Computed values

crystal  functional  remark  result
reaction Mo(N(CH3)2)* + H* → Mo* + HN(CH3)2* on Mo(111)  rev-vdW-DF2  -  Mo-N separation at the saddle point for the dissociating bond 3.55 angstrom; nitrogen-hydrogen distance in the activated complex (bond being formed) 1.44 angstrom; ν‡ (magnitude of the imaginary frequency, fixed slab) 1164 1/cm; q_Bader(ads) at the TS -0.51 e; ΔZPE‡ (forward) -0.05 eV
reaction Mo((CH3)3CN)2(HN(CH3)2)N* → Mo((CH3)3CN)2N* + HN(CH3)2* on Mo/N-terminated β-Mo2N(001)  rev-vdW-DF2  the program warned about an electronic state  Mo-N separation at the saddle point for the dissociating bond 2.56 angstrom; ν‡ (magnitude of the imaginary frequency, fixed slab) 97 1/cm; q_Bader(ads) at the TS -1.44 e; ΔZPE‡ (forward) -0.03 eV